[SevenNet-l3i5 (machine-learned potential)] tetragonal Rh2CoSb: atomic volume = 14.8 Å³/atom
[DFT (PBEsol)] NaScOsH6 (space group F-43m, cubic): direction-averaged hole mass mh (harmonic mean) = 4.662 m_0, arithmetic mean of the Voigt and Reuss shear moduli = 51.40 GPa, Young's modulus (Voigt–Reuss–Hill average) = 127.0 GPa, elastic modulus C11 = 152.8 GPa, elastic modulus C12 = 43.35 GPa